Calculated properties

Ti₃V₂C₅ in C2/m, (010) surface, d_slab = 6.3 Å by HSE -> workfunction 3.99 eV
Co₂PtNi₂ in C2/m, (001) surface, d_slab = 8.1 Å by GGA-PBEsol -> workfunction 4.33 eV
purple plague (AuAl2) in Fm-3m, (311) surface, 12.7 Å film by HSE -> workfunction 4.64 eV
Fe₃AlGe in R3̄m, (101̄1) surface, d_slab = 4.2 Å by r²SCAN (remark: doubtful) -> workfunction 4.50 eV
Co, (0001)-cut slab, ≈10 Å thick, Co → Fe substitution at the outermost Co sites by HISS (remark: doubtful) -> workfunction 4.67 eV
ZrCoSi in P21/m, (010) surface, 7.5 Å film by LDA -> workfunction 4.46 eV
Hf2ZnN in R-3m, (11-20) surface, 4.8 Å film by r²SCAN -> workfunction 3.70 eV
AgAsS in Pnma, (001) surface, d_slab = 5.9 Å by HISS (remark: doubtful: the k-mesh, or the interpolation on it, may be too coarse) -> workfunction 4.61 eV